First-principles data

Compound, Space group, System, Functional, Conduction band minimum below the vacuum level [eV]
Na(H3PO4)(HSO4), P21, "(001) surface, ending in O over Na, from the bulk band edges", HSE06, 0.91
Cs₂Ge₂Se₅, No. 15, "(110) face, Cs-terminated, with Se and 2 Se beneath, from the bulk band edges", HSE06, 2.06